PBE+D3 gives Hg2STe in P-4m2 a volume of 30.3 Å³/atom.